DFT results

We ran DFT (LDA) on AlB4N3As2 (space group No. 8) (at a pressure of 2 GPa) and found that its calculated band gap is 0.21 eV. We ran MACE-MPA-0 (machine-learned potential) on the iridium silver antimonide Ir3Ag3Sb2 (space group No. 99) and found that its formation energy is 0.15 eV per atom.